First-principles data

compound & functional & remark & h_Co above the clean-surface top atomic plane [Å] & off-site displacement of Co [Å] & minimum Co–Ir interatomic distance [Å] & Bader charge on Co [e] & change in the slab's magnetic moment [μB] & maximum displacement of the host atoms [Å] \\
\hline
Co_Ir defect 3.8 Å below the Ir(100) surface & rev-vdW-DF2 & the real surface reconstructs, unlike this one & -3.79 & 0.02 & 2.70 & 0.39 & 1.1 & 0.04 \\